DFT results

rev-vdW-DF2//r2SCAN+rVV10 predicts that the reaction Mo(MeCp)(CO)2(NO) → Mo(MeCp)(CO)(NO)* + CO (Mo(MeCp)(CO)2(NO) = dicarbonyl(methylcyclopentadienyl)(nitrosyl)molybdenum) on OH-terminated amorphous SiO2 (4.1 OH nm⁻²) (1.45 nm² cell) (remark: r2SCAN+rVV10 missed its lab check on barriers; a lower path may exist; one patch of a glass that a learned potential made; the slab has a lower form) has an activation barrier relative to the adsorbed state of 1.94 eV and an apparent activation energy relative to the separated reactants of 0.90 eV.
HSE06-D3(BJ)//r2SCAN+rVV10 gives the etch step (*Si)2(*SiBr)SiBr → (*Si)2SiBr2 + *Si (Br moving from its neighbour; once the site has reacted with 1 Br2) on p(2×2) asymmetric-dimer reconstruction of bare Si(100) (1.18 nm² cell) (remark: r2SCAN+rVV10 missed its lab check on barriers) an activation barrier of 1.72 eV.
ωB97M-V//r2SCAN+rVV10 gives the etch step (*Ge)2(*SiH)GeH + HCl(g) → (*Ge)2(*SiH)GeCl + H2(g) (HCl replacing H) on Si0.5Ge0.5(100)-(2×1) with its dimer atoms each bearing one H (1.22 nm² cell) (remark: r2SCAN+rVV10 missed its lab check on barriers; one random arrangement of the alloy) an Ea from the adsorbed state of 1.29 eV, an ETS relative to the separated reactants of 1.07 eV, a barrier for the reverse step, starting from the adsorbed products of 1.75 eV and an overall barrier including desorption (largest rise from any state to a later one) of 1.29 eV.
HSE06-D3(BJ)//r2SCAN+rVV10 gives the reaction O-H* + Ru(EtCp)(NC4H4) → O-Ru(EtCp)* + pyrrole (Ru(EtCp)(NC4H4) = (ethylcyclopentadienyl)(pyrrolyl)ruthenium) on OH-terminated amorphous Al2O3 (7.2 OH nm⁻²) (1.11 nm² cell) (remark: r2SCAN+rVV10 missed its lab check on barriers; a lower path may exist; one patch of a glass that a learned potential made; the slab has a lower form) an activation barrier relative to the adsorbed state of 1.93 eV and an apparent activation energy relative to the separated reactants of -0.14 eV.
rev-vdW-DF2//r2SCAN+rVV10 predicts that the reaction N-WCl4* + NH3 → N-WCl3(NH2)* + HCl (co-reactant's ligand exchange; following N-H* + WCl5 → N-WCl4* + HCl; the grafted W is bonded to one N of the surface; one surface proton has also moved) on β-Si3N4(0001) bearing 6.0 NH2 groups and 6.0 NH groups per nm² (1.50 nm² cell) (remark: r2SCAN+rVV10 missed its lab check on barriers) has an Ea from the adsorbed state of 1.09 eV, a TS energy vs. separated reactants of 0.21 eV, a reverse barrier relative to an intermediate state of 0.59 eV and an overall energy barrier including desorption (largest rise from any state to a later one) of 1.57 eV.
r2SCAN+rVV10 predicts that the reaction Si-N + NH3 → Si-NH2 + H-N of one molecule with one Si-N bond in amorphous SiOCN with 11% H (modelled as Si40O40N18C10H14) (mean over 3 typical bonds) (remark: barely checked against measurements; the glass is a bond-switching model; probably about 0.2 eV too low, to judge by coupled cluster on molecules; at some sites the attacked bond doesn't fully break; at some sites a higher saddle may lie on the way; at some sites it includes the molecule's move from another atom, where it may react more easily) has a reaction barrier measured from the molecule's most stable state beside the bond of 2.64 eV.
ωB97M-V//r2SCAN+rVV10 predicts that the reaction C6H5S* + H2O → PhSH + OH* at a full inhibitor layer of benzenethiol (bound by PhSH + OH* → C6H5S* + H2O; 4.2 per nm²) on OH-terminated amorphous HfO2 (6.7 OH nm⁻²) (1.19 nm² cell) (remark: r2SCAN+rVV10 missed its lab check on layers' densities and losses; a higher saddle may lie on the way; an unconfirmed saddle; one patch of a glass that a learned potential made; the top comes before the co-reactant splits) has an activation barrier relative to the adsorbed state of 1.38 eV and an apparent activation energy relative to the separated reactants of 0.24 eV.
r2SCAN+rVV10 predicts that the etch step (*Ge)3GeF + H2O(g) → (*Ge)2GeF(OH) + *GeH (H2O breaking the Ge-Ge back bond) on slab of Ge(111) whose top-layer atoms are each capped with one H (1.25 nm² cell) (remark: this method missed its lab check on barriers) has an Ea (from the adsorbed state) of 1.89 eV, an ETS (relative to separated reactants) of 1.58 eV and a back-reaction barrier of 1.08 eV.
RPBE//r2SCAN+rVV10 gives the etch step (*C)3Si(OH) + HF(g) + HF(g) → (*C)2SiF(OH) + *CH + HF(g) (HF breaking the Si-C back bond, with a second HF as the proton's relay) on (0001)-oriented 4H-SiC whose topmost Si atoms each carry one OH (0.98 nm² cell) (remark: r2SCAN+rVV10 missed its lab check on barriers; on the hexagonally stacked one of this polytype's two terraces) an Ea (from the adsorbed state) of 3.56 eV, an ETS (relative to separated reactants) of 3.15 eV and a ΔE‡_rev (adsorbed products → TS) of 0.92 eV.